Calculated properties

HSE06 gives an iron substitutional on titanium in SrTiSi2O7 (space group No. 63) (substituted fraction x = 1/4) a lattice constant a of 5.348 Å, a lattice constant b of 14.63 Å, a lattice constant c of 7.074 Å, a mean distance from the doped site to its nearest neighbour of 1.606 Å and a change in volume per atom of 0.242 %. r2SCAN predicts that an antimony substitutional on silicon in B2 RuSi (substituted fraction x = 1/16) has a lattice constant a of 2.938 Å, a mean distance from the doped site to its 8 nearest neighbours of 2.608 Å and a change in volume per atom of 2.551 %.